Calculated properties

Formula & Symmetry & Case & Theory & Remark & Result & experiment \\
\hline
AgAuIn2S4 & I-4 & - & revPBE0 & - & computed lowest direct bandgap 1.650 eV & - \\
GaAs & - & +6.75% shear deformation between [001] and [110] & N12-SX & - & computed lowest direct bandgap 1.049 eV; strain energy E$_{s}$ 20.14 meV/atom; shear stress 4.174 GPa & unstrained GaAs (sphalerite, F-43m): band gap 1.43 eV (at Γ) \\
RuRbKS$_{2}$Cl$_{4}$ & I$\bar{4}$m2 & - & HSE06 & - & computed lowest direct bandgap 1.401 eV & - \\
Al$_{2}$InPAs$_{2}$ & Imm2 & - & MS1 & - & computed lowest direct bandgap 2.046 eV & - \\
BiCuOTe & P4/nmm & - & LAK & doubtful: the gap is so narrow that the bands may be crossed or inverted & computed lowest direct bandgap 0.463 eV & - \\
AlFBrI & R3m & keeping the ScFBrI lattice & HSE06+D3 & - & computed lowest direct bandgap 2.197 eV & - \\
ScRbO$_{2}$ & P6$_{3}$/mmc & at a pressure of 4.5 GPa & evGW0@PBEsol & - & computed lowest direct bandgap 6.374 eV & - \\
NaBO$_{2}$ & Cc & - & M11 & - & computed lowest direct bandgap 10.88 eV & - \\
Tl3TeBr & C2/m & on the lattice of Tl3TeCl & HSE06 & - & computed lowest direct bandgap 1.205 eV & - \\
ordered Sn$_{0.125}$Si$_{0.875}$ & Cm & (001) biaxial strain, ε = +0.8% & GFN1-xTB (tight binding) & - & computed lowest direct bandgap 0.514 eV & - \\
ZnN6 & C2 & - & r2SCAN & - & computed lowest direct bandgap 4.000 eV & - \\
ZnO & F$\bar{4}$3m & under uniaxial strain of +1.5% in the [001] direction & PBEsol & - & computed lowest direct bandgap 0.595 eV & unstrained ZnO (zinc blende, F-43m): band gap 3.27 eV \\
AuTaO3 & R-3c & - & HSE06 & - & computed lowest direct bandgap 2.565 eV & - \\
SrHfV2O8 & C2/m & +1.5% uniaxial strain along [001] & HSE06 & - & computed lowest direct bandgap 4.712 eV & - \\
MgSnO2 & I4mm & +1% biaxial strain in the (100) plane & LDA & - & computed lowest direct bandgap 2.070 eV & - \\
SBr & Aea2 & at a pressure of 4 GPa & LDA & doubtful: it relaxed to a cell whose proportions differ from the given one's by over 8% & computed lowest direct bandgap 1.477 eV & - \\
TiCdLiNaO$_{4}$ & I$\bar{4}$ & (001) biaxial strain, ε = -1.5% & HSE06 & - & computed lowest direct bandgap 5.248 eV & - \\
Zn$_{2}$AgCuRb$_{2}$Se$_{4}$ & C2/m & -2.4% strain along [100], no Poisson relaxation & r2SCAN & - & computed lowest direct bandgap 2.176 eV & - \\
rhombohedral FeBiO$_{3}$ & - & (10$\bar{1}$0)-plane biaxial strain: +2%, cell clamped out of plane & DSH & - & computed lowest direct bandgap 4.600 eV; largest local magnetic moment (spin contribution) 4.346 Bohr magnetons & unstrained FeBiO3 (R3c): ordered moment 3.8 μB (for Fe, approximate) \\
MgCd4Se2Te3 & R3m & - & GW (G0W0 from r2SCAN) & - & computed lowest direct bandgap 1.334 eV & - \\
AsNa2S4Sc & P2/m & - & RS-DDH & - & computed lowest direct bandgap 2.532 eV & - \\
MgHgTe2 & P3m1 & at 2 GPa & PBEsol & - & computed lowest direct bandgap 0.378 eV & - \\
Al2PSb & R3m & -1.5% biaxial strain in the (10-10) plane & HSE06 & - & computed lowest direct bandgap 0.995 eV & - \\
PbCdSSe & P$\bar{6}$m2 & keeping the MgPbSSe lattice & HSE06 & - & computed lowest direct bandgap 1.264 eV & - \\